compound; space group; case; functional; remark; result; expt.
Ti2MnSe4; C2/m; spin spiral, turn angle 120°; AM05; -; net spin moment 0.0 Bohr magnetons per atom; -
Pb2SnTeO4Br2; Amm2; -1.2% biaxial strain parallel to (100); DFT-r2SCAN; -; volume 20 Å3/atom; -
PbPdTi; F-43m; -; r2SCAN0; -; volume 20 Å3/atom; -
LaO2; P4_2/mnm; -; MS1; doubtful: a missing or small moment may come from starting with too little spin, or none; formation energy per atom -2.6 eV/atom; -
CaLaAlSn; Amm2; on the lattice of CaLaGaSn; PET-MAD-S 1.6 (machine-learned potential); -; "polycrystalline shear modulus in the Voigt-Reuss-Hill approximation 29.72 GPa; VRH Young's modulus 75.28 GPa; VRH Poisson's ratio 0.266; v_L (polycrystal) 4.505 km/s; shear sound speed (polycrystalline) 2.542 km/s; θ_D^el 273.1 K"; -
Ba2OTe; P4/nmm; -3% biaxial strain parallel to (001); DFT-PBEsol; -; "hole eff. mass (directional harmonic avg.) 0.416 m_0; median optical transition energy E_med 5.288 eV; E(ε) − E(0) 20.12 meV/atom; direction-averaged in-plane stress σ_ip (positive for tension) -3.567 GPa"; -
ZrScP2; P4/mmm; -; DFT-r2SCAN; -; volume 19 Å3/atom; -
PbSrK2Si2O7; P3; -; vdW-DF3-opt1; -; conduction-band effective mass 4.03 m_0; -
Mn4Pt2ZnCu; C222; -; PBEsol+DMFT; -; computed band gap 0.0 eV; -
Zn2Cd3MgSe6; Cm; -1.5% biaxial strain parallel to (001); DFT-PBEsol; -; computed minimum direct energy gap 0.866 eV; -
Hf4Sr3BaO12; Amm2; -; LAK; doubtful: it includes the strain energy of another functional's geometry; formation energy per atom -3.8 eV/atom; -
InAl2PtSr3Sb2; Amm2; -; PET-OMAD-S (machine-learned potential); -; "polycrystalline shear modulus in the Voigt-Reuss-Hill approximation 23.85 GPa; VRH Young's modulus 61.58 GPa; VRH Poisson's ratio 0.291; v_L (polycrystal) 3.586 km/s; shear sound speed (polycrystalline) 1.946 km/s; θ_D^el 219.6 K"; -
Ca4As2ClI; R-3m; -; DFT-r2SCAN; -; hole eff. mass (directional harmonic avg.) 0.657 m_0; -
Mo2W3Ta2; R-3m; -1% biaxial strain parallel to (0001); DFT-r2SCAN; -; volume 16 Å3/atom; -
Au4Y4SiGe3; Cm; -2.4% biaxial strain parallel to (010); MACE-MPA-0 (machine-learned potential); -; "E(ε) − E(0) 11.00 meV/atom; direction-averaged in-plane stress σ_ip (positive for tension) -3.587 GPa"; -
InPd2Ti; P4/mmm; -; DFT-r2SCAN; -; "ρ 9.334 g/cm^3; avg. NN distance r_NN 2.742 angstrom; unit-cell parameter a 3.252 angstrom; c lattice constant 6.316 angstrom; mean bond length between the Ti site and its 14 nearest neighbours 2.917 angstrom"; -
CdMnOS; Pmmn; spins up-down-up-down; DFT-PBEsol; -; net spin moment 0.0 Bohr magnetons per atom; -
ZnHgCdTe3; P3m1; -; Stillinger-Weber (force field); -; bulk modulus K 47 GPa; -
Rb3SbO4; Imm2; -; SevenNet-l3i5+D3(BJ) (machine-learned potential); without LO-TO splitting; top zone-centre optical mode 729 cm⁻¹; -
VBr3; C2/m; -; r2SCAN+D3(BJ); -; "ρ 4.458 g/cm^3; avg. NN distance r_NN 2.533 angstrom; unit-cell parameter a 6.368 angstrom; unit cell dimension b 11.06 angstrom; c lattice constant 6.490 angstrom; ∠(a, c) of the conventional cell 108.7 °"; VBr3 (BiI3 type, R-3): density = 4.2 g/cm³ (298 K, pycnometer)
InCaBr3; R3m; with the lattice vectors of CaInCl3; DFT-PBEsol; -; "polycrystalline shear modulus in the Voigt-Reuss-Hill approximation 7.26 GPa; VRH Young's modulus 20.40 GPa; elastic stiffness c11 47.03 GPa; elastic stiffness c12 31.15 GPa; elastic stiffness c13 33.34 GPa"; -
In4GaP4Bi; R3m; -; DFT-PBEsol; -; N(E) within ~0.2 eV of E_F 0.148 states/eV per atom; -
Ag4InGaB2S8; C2; -; AM05; -; computed minimum direct energy gap 1.688 eV; -
Ni3CoTaZr; Cm; ordered Cm structure with 42% unlike-atom pairs; SevenNet-0 (machine-learned potential); -; "polycrystalline shear modulus in the Voigt-Reuss-Hill approximation 47.75 GPa; VRH Young's modulus 132.1 GPa; ω_max(Γ) of the simulation cell 333.2 cm⁻¹; total-energy difference E − E(ordered R3m) -4.594 meV/atom; VRH Poisson's ratio 0.383; v_L (polycrystal) 4.902 km/s"; -